compound; method; remark; result; observed
Mg2NF(001)/PbS(100) interface; r2SCAN+rVV10; -; "work of separation 0.96 J/m²; shortest distance across 2.64 Å; interface dipole -0.69 eV"; -
Gd2BiO2(103)/LaCuO2(01-12) interface; r2SCAN+rVV10; this method failed a lab check: work of separation; work of separation 1.09 J/m²; -
ScPt(110)/CaGeN2(001) interface; r2SCAN+rVV10; this method failed a lab check: work of separation; work of separation 2.46 J/m²; -
P63/mmc SrAgP(10-12) on I4/mmm Ca4As2O(001); r2SCAN+rVV10; -; "work of separation 1.01 J/m²; shortest distance across 2.65 Å; interface dipole 0.83 eV"; -
Cu2HgSiTe4(001)/MnTe(10-10) interface; r2SCAN+rVV10; -; "work of separation 0.33 J/m²; shortest distance across 2.82 Å; interface dipole 0.01 eV"; -
Na(110) on Ta2O5(100) (B-type pentoxide structure); r2SCAN+rVV10; this method failed its lab check; "work of separation 1.02 J/m²; work of adhesion (at most twice the metal's surface energy) 0.53 J/m²; contact angle 0 degrees"; -
Y(0001)/OsB2(110) interface; r2SCAN+rVV10; this method failed its lab check; "work of separation 4.02 J/m²; work of adhesion (at most twice the metal's surface energy) 2.42 J/m²; contact angle 0 degrees"; -
ThTe(110)/AlInP2(112) [zincblende (110)] interface; r2SCAN+rVV10; this method failed a lab check: work of separation; work of separation 1.49 J/m²; -
Ir2P(111)/SrTe(100) interface; r2SCAN+rVV10; this method failed a lab check: work of separation; work of separation 1.24 J/m²; -
AgInS2(110)/GaAs(110) interface; r2SCAN+rVV10; -; "work of separation 1.37 J/m²; shortest distance across 2.31 Å; interface dipole 0.30 eV"; -
NaN3(01-12)/PbO(100) interface; r2SCAN+rVV10; -; "work of separation 0.26 J/m²; shortest distance across 3.34 Å; interface dipole -0.37 eV"; -
InTe(100)/CuSbS2(001) interface; r2SCAN+rVV10; this method failed a lab check: work of separation; work of separation 0.39 J/m²; -
MgO(100)/MnF2(110) interface; r2SCAN+rVV10; -; "work of separation 1.05 J/m²; shortest distance across 1.93 Å; interface dipole -1.60 eV"; -
Cu(111) on C(001) (diamond structure); r2SCAN+rVV10; this method failed its lab check; "work of separation 2.74 J/m²; work of adhesion (at most twice the metal's surface energy) 2.74 J/m²; contact angle 61 degrees"; Cu on C (graphite): work of adhesion = 0.315 J/m² (liquid metal, contact angle)
Ba3Nb2O8(0001)/SrCO3(001) interface; r2SCAN+rVV10; -; "work of separation 1.08 J/m²; shortest distance across 2.41 Å; interface dipole -0.38 eV"; -
La10Si8O3(10-10)/BaTiF6(01-12) interface; r2SCAN+rVV10; this method failed a lab check: work of separation; work of separation 0.95 J/m²; -